Computed values

formula, symmetry, system, functional, remark, substitutional energy [eV]
Hf3S5Te, "P3m1, trigonal", "Sb-for-Te substitution (SbTe), 1 out of 4", HSE06+D3(BJ), -, 1.39
Au5CuBi, P4/mmm, "Ni substituting for Cu, 1 in 4", r2SCAN+rVV10, -, 0.50
Zn2In3AlO8, "R-3m, rhombohedral", "Pb-for-In substitution (PbIn), 1 out of 6", N12, doubtful: it includes the strain energy of another functional's geometry, 2.82
VWCr2, P4/mmm, "Zr substituting for W, 1 in 8", LDA, doubtful: it includes the strain energy of another functional's geometry, 1.04
1T-TiS2, -, "Y-for-Ti substitution (YTi), 1 out of 9", r2SCAN+rVV10, -, 0.02
Ti3Pt2Si3, "Cmcm, orthorhombic", "Nb-for-Ti substitution (NbTi) (15-fold site), 1 out of 18", r2SCAN-L, doubtful: it includes the strain energy of another functional's geometry, 0.33
ZnGePAs, "I212121, orthorhombic", "Si-for-Ge substitution (SiGe), 1 out of 8", LDA, doubtful: it includes the strain energy of another functional's geometry, -0.34
ordered In0.25Ga0.75As, "Pm, monoclinic", "Ge-for-As substitution (GeAs) (site 3 of 4), 1 out of 16", r2SCAN+D3(BJ), -, 1.39
MgZnSSe, "Cm, monoclinic", "Cu-for-Zn substitution (CuZn) (site 1 of 3), 1 out of 9", PBEsol, -, 1.73
Ca5Ir3O12, P-62m, "Pb substituting for Ca (6-fold site), 1 in 10", PET-OMAD-S (machine-learned potential), -, 4.00
BaGaAl, "P4/nmm, tetragonal", "Hg-for-Ga substitution (HgGa), 1 out of 8", PBEsol, -, 0.15
Ga4Al2PAs5, "R3, rhombohedral", "N-for-P substitution (NP), 1 out of 4", HSE06, doubtful: it includes the strain energy of another functional's geometry, 1.37